LaBiRu₂O₆ (space group R3), neutral oxygen vacancy (5-fold site), 30-atom supercell, referenced to the pure elements
functional: DFT-r2SCAN
defect formation enthalpy ΔHf: 3.6 eV